| compound | symmetry | case | method | remark | result |
|---|---|---|---|---|---|
| interstitial O near the interface of amorphous Al2O3 on bixbyite In2O3(001) | - | 2.7 Å into the amorphous Al2O3 from interface 2, bonded to 1 Al + 1 In + 1 O at charge +2, bonded to 3 Al at charge -2 | TASK | one site in one model; the glass itself may hold the carrier; not converged with the cell's size; its depth differs with its charge; the same calculation in HSE06 missed its lab check | +2/0 transition level above the VBM of bixbyite In2O3 0.52 eV |
| InGaZnO4 (IGZO) | P2/m | lithium on the zinc site adjacent to an interstitial fluorine atom, Ga and Zn ordered in rows, charge -1, spin 1/2, about C1 symmetry, nucleus: In with 6 O at 2.14 to 2.23 Å, 5.04 Å from the atom with the most spin | r2SCAN on HSE06 geometries | the sign means little, as η is near 1 | C_Q(¹¹⁵In) -147 MHz |
| [MoO(C5H7O2)(OH)2(H2O)]⁰(aq) | - | distorted octahedral, doublet, ligand bound by 2 carbonyl O; ligand, in any protonation state: acetylacetonate | ωB97M-V/SMD//B3LYP-D4 with no outer waters | - | spin population ρ_s(Mo) 0.98 |
| monoclinic hafnium oxide | - | niobium on the hafnium site adjacent to an interstitial fluorine atom, charge +1, spin 1/2, about C1 symmetry, nucleus: Hf with 7 O at 2.05 to 2.26 Å, 3.01 Å from the atom with the most spin | HSE06 | the isotropic part lacks core polarization | Hf-177 isotropic HFCC -6.60 MHz; axial part (A∥ − A_iso)/2 of the ¹⁷⁷Hf hyperfine tensor -0.28 MHz |
| interstitial oxygen near the interface between amorphous ZrO2 and the underlying amorphous Al2O3 | - | 4.9 Å from interface 1 in a-Al2O3, coordinated by 2 Al and 1 O in the +2 charge state and by 4 Al in the -2 charge state | TASK | one site in one model; a metastable level in HSE06; includes a wider rearrangement of the stack; not converged with the cell's size; the same calculation in HSE06 missed its lab check | Fermi level above the amorphous ZrO2 VBM at which charge states 0 and -1 have equal formation energy 1.27 eV; Fermi level above the amorphous ZrO2 VBM at which charge states -1 and -2 have equal formation energy 1.08 eV |
| a-InGaO (In:Ga = 1:5) | - | Ga atom (with a share of the trapped electrons; neighbours O at 1.89, 1.92 and 2.09 Å; nearest metal In at 2.66 Å; 2.71 Å from the defect) at interstitial H (charge -1; as a hydroxyl; nearest metals Ga at 2.5 Å, In at 2.7 Å, Ga at 2.7 Å, Ga at 2.9 Å and Ga at 2.9 Å) | r2SCAN ΔSCF | not checked against measurements; a learned potential made the glass; metals trap two of the electrons, and in HSE06 such forms are almost never as stable as charge +1; without the cell's charged background, about 0.2 eV higher per unit of positive charge | Ga 2p XPS binding energy shift vs. the mean over Ga atoms in the defect-free film -0.41 eV |
| 2H-aluminum nitride | - | germanium on the aluminum site adjacent to a nitrogen self-interstitial, charge +1, spin 1/2, about Cs symmetry, nucleus: N with 4 Al at 1.85 to 1.91 Å, 3.64 Å from the atom with the most spin, mean of 2 alike | r2SCAN on HSE06 geometries | - | e²Qq/h (¹⁴N) -0.64 MHz; Voronoi spin population of the atom 0.029 electrons |
| zinc-blende ZnSe | F-43m | N on Se's site, charge -1, no free-carrier scattering, 1e20 defects/cm³ | r2SCAN + T-matrix and Boltzmann transport | this method missed its lab check on dopants that give free carriers; the defect's scattering is probably a little low | reduction in lattice thermal conductivity at 300 K 20 %; 300 K thermal resistivity rise due to defects 13 m K/kW |